DFT results

Crystal & Symmetry & System & Theory & net magnetic moment of the simulation cell (spin only) [Bohr magnetons] & Largest atomic spin magnetic moment [Bohr magnetons] \\
\hline
Na2MoO4 & I41/amd & F substituting for O, 1 in 16 & LAK & 1 & 0.722 \\
NaHS & P21/m & neutral H interstitial, 36-atom cell & WC & 1 & 0.394 \\